Computed values

gas-phase reaction GaCl3(OMe2) → GaCl3 + Me2O by r2SCAN-D4//PBE0-D3(BJ) (remark: this method missed its lab check) => bond dissociation enthalpy at 298 K 100.6 kJ/mol
Cl substituting for C in a Ti3AlC(001)/monoclinic HfO2(001)/Ti3AlC(001) stack, within the electrode, d = 0.8 Å from interface 1, site with 6 Ti bonds, 7.5×10¹³ cm^-2 by PBEsol (remark: one site in one model; the defect moves or rebonds away from this site; includes a wider rearrangement of the stack; not checked against measurements) => formation energy at the electrode's Fermi level (against Cl2 molecules and graphite) 1.03 eV
Lu-doped tetragonal (P42/nmc) HfO2 with Lu on 18.8% of cation sites and compensating vacancies on 4.69% of O sites, relaxed lattice parameters and positions (zero stress), one Hf26Lu6O61 SQS, no configurational averaging by PBEsol (remark: the same calculation in r2SCAN+rVV10 missed its lab check; the tetragonal cell is distorted, and is tetragonal only on average; nearer to cubic than to tetragonal) => mean static permittivity (at fixed strain) 28.2, lowest principal static permittivity (at fixed strain) 25.8, middle principal static permittivity (at fixed strain) 28.1, highest principal static permittivity (at fixed strain) 30.8
tetragonal Ni2Si2Zr (I4/mmm) by PBEsol (remark: not checked against measurements) => electron-phonon coupling constant λ 0.282, transport electron-phonon coupling constant λ_tr (along a) 0.306, transport electron-phonon coupling constant λ_tr (along c) 0.316, logarithmic average phonon energy ω_log 21.4 meV
MIM capacitor with TiN(001) electrodes, amorphous HfO2 and amorphous SiO2 dielectrics and 1.7 added O per nm², O atom (bonded to 1 Al at 1.86 Å and 2 Hf at 2.07 to 2.09 Å; bonded to the added Al; 1.9 Å into the amorphous HfO2 from the electrode's outer plane) at Al on Ti's site (in the electrode's outer plane against the amorphous HfO2) in a stack by r2SCAN ΔSCF (remark: atoms' shifts narrowly missed their lab check; one small model of the interface) => core-level O 1s binding-energy shift (relative to the same atom without the defect) 0.28 eV
gaseous PdCl2(PMe3)⁺, cation of: dichloro(trimethylphosphine)palladium by ωB97M-V//ωB97X-D3(BJ) => ground-state spin multiplicity 2
amorphous InGaZnO4 with 6.9 OH per nm², surface Ga atom (bonded to 4 O, and to N of the adsorbate; 2.3 Å below the adsorbate-free surface's top heavy atom) beside intact adsorbed HNMe2, coverage 0.86 per nm² by r2SCAN ΔSCF on r2SCAN+rVV10 geometries (remark: its lab check passed, but had no case like this; one small patch, and a learned potential made the glass; the surface is metastable, as it has a lower form; its calibration, in a metal, may not carry over) => core-level Ga 2p3/2 binding energy (from the vacuum level of the adsorbate-free surface, calibrated to one measured line) 1122.17 eV
gaseous Ni(CO)3(N2) by PBE0-D3(BJ) => Ni-C distance (centre to ligand) 1.797 Å, Ni-N distance (centre to ligand) 1.919 Å, intrinsic atomic orbital charge on the central Ni 0.64 e, Bader charge on the central Ni 0.53 e
amorphous In-Zn oxide (In:Zn = 1:1), In atom (bonded to 6 O; to 5 O without the defect; 3.47 Å from the defect) at interstitial H (charge -1; as H on metal; nearest metals Zn at 1.7 Å, Zn at 1.8 Å, In at 2.2 Å, Zn at 3.3 Å and Zn at 3.3 Å) by r2SCAN (remark: such values missed their lab check, which had only other elements; a learned potential made the glass; usually not the lowest form at this charge; includes a lasting rearrangement of the glass) => quadrupole coupling C_Q of ¹¹⁵In 217 MHz, field-gradient asymmetry η 0.73
diamond cubic Si, substitutional sulfur impurity by HSE06 => transition level above valence band (+2/+1) 0.46 eV, transition level below conduction band (+2/+1) 0.68 eV, transition level above valence band (+1/0) 0.84 eV, transition level below conduction band (+1/0) 0.30 eV; vs experiment: Si (Fd-3m): defect level below the conduction band 0.59 eV (for S, double donor, D+ to D2+, DLTS), defect level below the conduction band 0.59 eV (for S, double donor, S+ to S2+, substitutional), defect level below the conduction band 0.37 eV (single crystal, for S, donor, singly ionized S center, infrared absorption)
Al(CH3)/Ni(111) by rev-vdW-DF2 (remark: this method missed its lab check) => formation energy (against Al(s), CH4(g) and H2(g)) -0.95 eV
single Cu adatom on Sn-substituted Mo(110) (Sn in 1/4 of the top layer) by RPBE (remark: not checked against measurements; the added element's arrangement is assumed) => hopping diffusion barrier in the easiest direction 0.563 eV